DFT results

Compound	Space group	Case	Functional	Remark	Substitution energy [eV]
La3Pd4Ge4	C2/m	substitutional bismuth on the germanium site (5-fold site), site fraction 1/12	DFT-PBEsol	-	0.80
La3CuAl3Si2	P31m	substitutional antimony on the silicon site, site fraction 1/6	r2SCAN+SOC	doubtful: it includes the strain energy of another functional's geometry	-0.62
L12 Pt3Sn	Pm-3m	Ga substituting for Sn, 1 in 8	DFT-r2SCAN	-	-0.32
PbCdI4	C2/m	In substituting for Cd, 1 in 6	PET-OMat-S+D3(BJ) (machine-learned potential)	-	0.51
Co2Al5	P63/mmc	Ni substituting for Co (6-fold site), 1 in 8	r2SCAN+rVV10	-	-0.23
La3TiSb5	P63/mcm	substitutional magnesium on the titanium site, site fraction 1/4	r2SCAN+rVV10	-	0.93
cubic perovskite BaNbO3	Pm-3m	substitutional aluminum on the niobium site, site fraction 1/7	DFT-HSE06	-	-0.99
epsilon-W2C	-	substitutional sodium on the tungsten site, site fraction 1/18	PET-MAD-S 1.6 (machine-learned potential)	-	2.15
MgAg2TiS4	I-4	P substituting for S, 1 in 16	DFT-PBEsol	-	2.31
Cu3Au-type Ni3Sn	-	substitutional sodium on the tin site, site fraction 1/8	DFT-PBEsol	-	3.26
SrRuCoAs2	I-4m2	substitutional potassium on the strontium site, site fraction 1/5	DFT-PBEsol	-	1.28
In5Al2N3As4	R3m	substitutional zinc on the indium site (site 5 of 5), site fraction 1/15	DFT-HSE06	-	-0.22
FeSi-type PdAl	-	substitutional gallium on the aluminum site, site fraction 1/16	SevenNet-0 (machine-learned potential)	-	0.52
CsIn3	F222	substitutional tin on the indium site (6-fold site), site fraction 1/18	DFT-PBEsol	-	0.19
ZrSi2	Cmcm	Mn substituting for Si (next to 2 Si and 6 Zr), 1 in 36	DFT-HSE06	-	1.08
FePd3	C2/m	substitutional silver on the palladium site (site 3 of 3), site fraction 1/24	TM	doubtful: it includes the strain energy of another functional's geometry	0.42
NiAs-type PtSn	-	substitutional hafnium on the tin site, site fraction 1/16	PET-OMat-S (machine-learned potential)	-	-0.72
Pt7Cu	Fm-3m	substitutional iron on the copper site, site fraction 1/4	DFT-r2SCAN	doubtful	-0.71
Al2WO6	P42/mnm	Ta substituting for W, 1 in 4	WC	doubtful: it includes the strain energy of another functional's geometry	-0.56
chalcopyrite ZnSiAs2	-	substitutional bromine on the arsenic site, site fraction 1/16	DFT (LDA)	doubtful: it includes the strain energy of another functional's geometry	1.12
Cd2HgSe2Te	Cm	substitutional arsenic on the selenium site (site 3 of 4), site fraction 1/12	PET-OMat-S (machine-learned potential)	-	1.34
Y2AgNi3Ge4	C222	Al substituting for Ge (site 2 of 3), 1 in 12	DFT-HSE06	doubtful: it includes the strain energy of another functional's geometry	-0.27
Cd2Zn2SSe3	Amm2	substitutional phosphorus on the selenium site (site 2 of 2), site fraction 1/12	DFT (LDA)	doubtful: it includes the strain energy of another functional's geometry	1.91
NiAu2In	P4/mmm	Pt substituting for Au, 1 in 16	DFT-r2SCAN	-	-0.62
Y2ScAlN4	C2/m	La substituting for Y, 1 in 8	MACE-MPA-0 (machine-learned potential)	doubtful: the cells may differ in a second way, such as a distortion that only some of them made, so their differences needn't come from the stated change	1.00
Zn2SeTe	P3m1	substitutional gallium on the zinc site (next to 1 Se and 3 Te), site fraction 1/18	PET-OMAD-S (machine-learned potential)	-	0.45
Nb4InGaB2	P-6m2	substitutional lead on the indium site, site fraction 1/4	PET-OMat-S (machine-learned potential)	-	0.26
B2 TiRu	-	substitutional hafnium on the ruthenium site, site fraction 1/16	SevenNet-l3i5 (machine-learned potential)	-	2.12
Cd3Zn4O7	Cm	substitutional aluminum on the zinc site (site 3 of 4), site fraction 1/12	DFT-HSE06	-	-3.20
TiNi2Sn	Fm-3m	substitutional silicon on the tin site, site fraction 1/8	DFT-PBEsol	-	-1.03
MgCu5	F-43m	Zn substituting for Mg, 1 in 4	DFT-HSE06	-	0.60
La3Te2S	P-3m1	substitutional phosphorus on the tellurium site, site fraction 1/8	DFT-HSE06	-	-0.31